Computed values

YAlO3 (space group Pmc21)
functional: r2SCAN meta-GGA
remark: signs depend on the cell's orientation
ionic Pockels tensor component r42^ion: 0.32 pm/V

orthorhombic BaCoN (space group Pnma, orthorhombic)
functional: r2SCAN meta-GGA
energy width of the spin-wave spectrum: 252 meV
maximum spin wave speed c_max: 44 km s⁻¹

SnGeTe2 (space group Pnma)
functional: r²SCAN + SOC
remark: The undoped crystal's own electrons and holes change the coefficient by 10 μV/K or more up to 10¹⁸ per cm³ at 300 K, up to 10¹⁹ at 600 K and up to 10²⁰ at 900 K, and the second set's often at heavier doping and lower temperature too. Those values, of which some even have their sign reversed, hang on the gap, and on giving electrons and holes the same relaxation time. r2SCAN usually makes a gap too narrow. HSE06 gives these bands a gap of 0.47 eV
σ/τ at zero doping and T = 300 K: 0.024 ×10¹⁸ per Ω m s
σ/τ at zero doping and T = 600 K: 0.70 ×10¹⁸ per Ω m s
σ/τ at zero doping and T = 900 K: 2.7 ×10¹⁸ per Ω m s

V2CrNiIr2Al2 (space group P-4m2)
functional: r²SCAN + SOC
anisotropy constant K: -0.20 MJ/m³
E_MCA: -0.032 meV per magnetic atom

tetragonal AgGa2Y5 (space group I4/mcm, tetragonal)
functional: r2SCAN meta-GGA
plasma frequency: 1.34 eV
root-mean-square Fermi velocity: 1.98 ×10⁵ m/s
figure of merit ρ_0λ: 56.7 ×10⁻¹⁶ Ω m²
lowest plasma frequency ω_p: 1.25 eV
largest principal plasma frequency: 1.38 eV
best-axis ρλ: 54.2 ×10⁻¹⁶ Ω m²

MgMn3CrO8 (space group C2/m)
functional: r2SCAN meta-GGA
mean-field transition temperature T_MF: 210 K
Curie-Weiss temperature θ_CW: -128 K

P4/nmm BiOF(001) on R-3m NaHF2(01-12)
functional: r²SCAN+rVV10 with HSE06 band edges
remark: this method missed its lab check
CBM of the film relative to the substrate: -2.94 eV

ZnTe (space group P6422)
functional: HSE06 + SOC
σ/τ at zero doping and T = 600 K: 2e-05 ×10¹⁸ per Ω m s

tetragonal ordered GaSb0.75As0.25 (space group I-42m, tetragonal), interstitial As
functional: HSE06 hybrid DFT
(+/-) transition level above the valence band: 0.59 eV
(+/-) transition level below the conduction band: 0.29 eV

orthorhombic CoNiSc (space group Imma, orthorhombic)
functional: r²SCAN + SOC
anisotropy constant K: 0.20 MJ/m³
E_MCA: 0.050 meV per magnetic atom
anisotropy field: 1.6 T
magnetic hardness parameter κ: 1.58

AgCd2(BO3)2 (space group P-1)
functional: r²SCAN shifted to the HSE06 gap
direct optical absorption coefficient α at λ = 589 nm: 15 per μm

cubic NiPd7 (space group Fm-3m, cubic)
functional: r2SCAN meta-GGA
bulk modulus B_0: 181 GPa

hexagonal AuTe2Y6 (space group P-62m, hexagonal)
functional: r²SCAN+rVV10
zz component of the Au electric-field-gradient tensor in its principal axis system: 28.7 ×10²¹ V/m²
asymmetry parameter of the electric field gradient at Au: 0.00
Au quadrupolar coupling constant C_Q (absolute value): 380 MHz
position of the highest-frequency peak in the gold NQR spectrum: 190 MHz

rhombohedral perovskite AlLaO3, substitutional Sr on the La site adjacent to substitutional N on the O site
functional: PBE0
remark: the host may rearrange around N_O–Sr_La(+1)
(2+/+) double donor level above the valence band: 1.78 eV
(+/-) transition level above the valence band: 1.92 eV

monoclinic Cu2PtSc8 (space group C2/m, monoclinic)
functional: r2SCAN meta-GGA
zz component of the Pt electric-field-gradient tensor in its principal axis system: -7.88 ×10²¹ V/m²
asymmetry parameter of the electric field gradient at Pt: 0.55

trigonal Ba3IrO9Tb2 (space group P-3m1, trigonal)
functional: r2SCAN meta-GGA
zz component of the Ir electric-field-gradient tensor in its principal axis system: 1.40 ×10²¹ V/m²
asymmetry parameter of the electric field gradient at Ir: 0.22
Ir quadrupolar coupling constant C_Q (absolute value): 27.5 MHz
position of the highest-frequency peak in the iridium NQR spectrum: 13.9 MHz

trigonal SiO2(10-10)/orthorhombic LaFeO3(110) stack
functional: r²SCAN+rVV10
interfacial work of separation: 2.63 J/m²
dipole potential step across the interface: 1.17 eV

monoclinic AuO2Pd (space group C2/m, monoclinic)
functional: r2SCAN meta-GGA
zz component of the Au electric-field-gradient tensor in its principal axis system: -23.7 ×10²¹ V/m²
asymmetry parameter of the electric field gradient at Au: 0.03
Au quadrupolar coupling constant C_Q (absolute value): 313 MHz
position of the highest-frequency peak in the gold NQR spectrum: 157 MHz

trigonal Al3Ge2O14SbSr3 (space group P321, trigonal), Sb vacancy
functional: HSE06 hybrid DFT
remark: further charges may be stable
(-/3-) transition level above the valence band: 3.10 eV
(-/3-) transition level below the conduction band: 2.37 eV
(3-/4-) transition level above the valence band: 3.22 eV
(3-/4-) transition level below the conduction band: 2.25 eV

tetragonal B2Ir2La3N3 (space group I4/mmm, tetragonal), Ir-193 Moessbauer spectrometry
functional: r2SCAN meta-GGA
Ir quadrupole splitting: 8.21 mm/s
zz component of the Ir electric-field-gradient tensor in its principal axis system: 53.2 ×10²¹ V/m²
asymmetry parameter of the electric field gradient at Ir: 0.00

Pb0.75Mn0.25Se (space group Fm-3m), random alloy
functional: r²SCAN+rVV10
net spin magnetic moment per atom: 0.00 μB/atom

orthorhombic AuBaCeSSe2 (space group Cmcm, orthorhombic), Au-197 Moessbauer spectrometry
functional: r²SCAN+rVV10
Au quadrupole splitting: -0.80 mm/s
zz component of the Au electric-field-gradient tensor in its principal axis system: -7.27 ×10²¹ V/m²
asymmetry parameter of the electric field gradient at Au: 0.48

Ba2V2O7 (space group P-1), electrons
functional: HSE06 + SOC
remark: The electrons are so heavy that they may hop rather than move in bands, which the calculation assumes
highest power factor normalised by the relaxation time at 300 K: 4.4 ×10¹⁰ W/(m K² s)
highest power factor normalised by the relaxation time at 600 K: 4.5 ×10¹⁰ W/(m K² s)
highest power factor normalised by the relaxation time at 900 K: 4.0 ×10¹⁰ W/(m K² s)

tetragonal Cu6MnSe8W (space group P-4m2, tetragonal)
functional: r²SCAN + SOC
anisotropy constant K: -0.046 MJ/m³
E_MCA: -0.10 meV per magnetic atom

tetragonal InGaP2(001) [zincblende (100)]/cubic GaP(100) stack, coincidence cell 2
functional: r²SCAN+rVV10
interfacial work of separation: 2.75 J/m²
potential energy step across the interfacial dipole layer: 0.03 eV

tetragonal BaTiO3(100)/cubic Si(100) stack
functional: r²SCAN+rVV10
shortest distance across the interface: 1.68 Å

BaCaGaF7 (space group P2/c), electrons
functional: HSE06 + SOC
highest power factor normalised by the relaxation time at 300 K: 3.1 ×10¹⁰ W/(m K² s)
highest power factor normalised by the relaxation time at 600 K: 8.4 ×10¹⁰ W/(m K² s)
highest power factor normalised by the relaxation time at 900 K: 15 ×10¹⁰ W/(m K² s)

tetragonal As2LaY2 (space group P4/mbm, tetragonal)
functional: r²SCAN+rVV10
zz component of the Y electric-field-gradient tensor in its principal axis system: 3.76 ×10²¹ V/m²
asymmetry parameter of the electric field gradient at Y: 0.05

HgSnAs2 (space group I-42d)
functional: r²SCAN+rVV10
zz component of the Hg electric-field-gradient tensor in its principal axis system: 3.44 ×10²¹ V/m²
asymmetry parameter of the electric field gradient at Hg: 0.00
Hg quadrupolar coupling constant C_Q (absolute value): 32.2 MHz
position of the highest-frequency peak in the mercury NQR spectrum: 16.1 MHz
zz component of the Sn electric-field-gradient tensor in its principal axis system: -0.14 ×10²¹ V/m²

hexagonal Pt3Sn2Sr (space group P6/mmm, hexagonal)
functional: r2SCAN meta-GGA
zz component of the Pt electric-field-gradient tensor in its principal axis system: 1.63 ×10²¹ V/m²
asymmetry parameter of the electric field gradient at Pt: 0.85

trigonal BaO6Sb2 (space group P-31m, trigonal), substitutional Mo on the Sb site, in the growth that favours it most
functional: r²SCAN with HSE06 band edges
formation energy in the 0 charge state with the Fermi level at the valence band maximum: 1.02 eV

monoclinic AuGeP (space group C2, monoclinic)
functional: r2SCAN meta-GGA
rms vibrational amplitude of gold along a single axis at T = 0 K: 0.031 Å
rms vibrational amplitude of germanium along a single axis at T = 0 K: 0.039 Å
rms vibrational amplitude of phosphorus along a single axis at T = 0 K: 0.045 Å